Calculated properties

| Formula | Symmetry | System | Method | Remark | Result | experiment |
|---|---|---|---|---|---|---|
| Ti2InN MAX phase | - | Mg_Ti defect, 1 out of 16 | r²SCAN+rVV10 | - | density of states N(E) averaged over approximately E_F ± 0.4 eV 0.475 states/eV per atom | - |
| MgZn2Al2 | I4/mmm | (100) surface, 5.8 Å film | PET-MAD-S 1.6 (machine-learned potential) | - | γ_surf 1.1 J/m^2 | - |
| tetragonal CrAu12In3 | P4/mmm | neutral V_In defect (site 1 of 2), 32-atom supercell | hybrid DFT (HSE06) | doubtful | total spin moment per cell 8.963 μB | - |
| triclinic WReS4 | P-1 | sheet, 1 monolayer | r²SCAN+D3(BJ) | - | ionization energy 5.9 eV | - |
| tetragonal TaMoN | P4/nmm | Sb_Mo defect, 1 out of 8 | r²SCAN-L | doubtful: it includes the strain energy of another functional's geometry | substitution energy E_sub 2.9 eV | - |
| LiNbO3-type zinc metatitanate | R3c | - | PBEsol+DMFT | - | highest long-lived on-site d-electron moment in the paramagnetic (PM) phase 0.000 μB; instantaneous d-shell moment (maximum over sites) 1.165 μB | - |
| tetragonal Ru2Ge3 | P-4c2 | Tc_Ru defect (site 1 of 3), 1 out of 16 | hybrid DFT (HSE06) | - | calculated widest gap in the density of states around E_F 0.691 eV; calculated energy of the lowest unoccupied state relative to the highest occupied state 0.000 eV | undoped Ru2Ge3 (high-temperature, P-4c2): band gap 0.34 eV (thermal gap) |
| Mg2Pb3GeSn2Se8 | C2/m | - | DFT (r2SCAN) | - | atomic volume 26 Å^3/atom | - |